Simulation summary

[r2SCAN] HgTi (space group P4/mmm) (remark: doubtful: the cells may be in different spin or electronic states, so their differences needn't come from the stated change): DOS near EF (about ±0.4 eV) = 0.620 states/eV per atom
[HISS] GaLa2MgN (space group P4/mmm): DOS near EF (about ±0.4 eV) = 0.235 states/eV per atom, maximum zone-centre vibrational frequency of the computational cell = 459.8 cm⁻¹
[r2SCAN+SOC] HfMgPdZr (space group P4mm): DOS near EF (about ±0.4 eV) = 0.548 states/eV per atom
[PBEsol] C4Eu3Fe4La (space group I4mm): DOS near EF (about ±0.4 eV) = 1.726 states/eV per atom, near-EF spin polarization = 51.02 %, Hill shear modulus = 37.06 GPa, Young's modulus (Voigt–Reuss–Hill average) = 92.34 GPa, elastic modulus C11 = 210.4 GPa, elastic modulus C12 = 10.37 GPa
[PBEsol] TiNb2 (space group P63/mmc): DOS near EF (about ±0.4 eV) = 1.200 states/eV per atom, maximum zone-centre vibrational frequency of the computational cell = 280.4 cm⁻¹
[revTPSS] ordered LaW2Si0.5Ge1.5C (space group I4mm), under uniaxial strain of +1.6% in the [110] direction: DOS near EF (about ±0.4 eV) = 0.449 states/eV per atom
[rVV10] WNbTe4 (space group Amm2): DOS near EF (about ±0.4 eV) = 0.521 states/eV per atom
[AM05] AgAu4 (space group C2/m): DOS near EF (about ±0.4 eV) = 0.267 states/eV per atom
[revTPSS] W3Ta (space group R-3m), on the lattice of W3Fe: DOS near EF (about ±0.4 eV) = 0.363 states/eV per atom
[PBEsol] BaCaAg2Bi2 (space group C2/m): DOS near EF (about ±0.4 eV) = 0.120 states/eV per atom
[TASK] CCd2 (space group Fm-3m): DOS near EF (about ±0.4 eV) = 0.087 states/eV per atom
[PBEsol] ordered AlNb2Mo0.5W2.5 (space group Cm): DOS near EF (about ±0.4 eV) = 0.737 states/eV per atom, Hill shear modulus = 72.99 GPa, Young's modulus (Voigt–Reuss–Hill average) = 197.8 GPa, maximum zone-centre vibrational frequency of the computational cell = 333.2 cm⁻¹, formation energy referenced to the Cmmm phases of AlNb2Mo3 and AlNb2W3 = 4.986 meV/atom, Voigt-Reuss-Hill Poisson ratio ν_VRH = 0.355
[rVV10] Sn5SiP6 (space group Cm) (remark: doubtful: it relaxed to a cell whose proportions differ from the given one's by over 8%): DOS near EF (about ±0.4 eV) = 0.116 states/eV per atom, maximum zone-centre vibrational frequency of the computational cell = 399.8 cm⁻¹, formation energy referenced to the R3m phases of SiP and SnP = 20.36 meV/atom
[GAM] In2NSb (space group P3m1) (remark: doubtful): DOS near EF (about ±0.4 eV) = 0.395 states/eV per atom
[revTPSS] CGeSi2 (space group Cm): DOS near EF (about ±0.4 eV) = 0.071 states/eV per atom
[r2SCAN+SOC] Zr4Hf3TiGe4 (space group I-42m), on the lattice of Zr4TiNb3Ge4: DOS near EF (about ±0.4 eV) = 0.649 states/eV per atom